First-principles data

amorphous InGaZnO4 of low density (5.24 g/cm³), In atom (neighbours O at 2.09, 2.10 and 2.15 Å; H at 1.75 Å; nearest metal Ga at 3.05 Å; 1.75 Å from the defect) at an O vacancy holding one H (charge 0; as H on metal; the missing O was bonded to 2 In and 2 Zn; nearest metals In at 2.1 Å, Zn at 2.4 Å, In at 2.4 Å, Zn at 2.6 Å and Ga at 4.1 Å) by r2SCAN (remark: a learned potential made the glass; this form is never the stable one in HSE06) → net s spin on the atom (in its PAW sphere) 0.028 electrons, net p spin on the atom (in its PAW sphere) 0.019 electrons, net d spin on the atom (in its PAW sphere) 0.001 electrons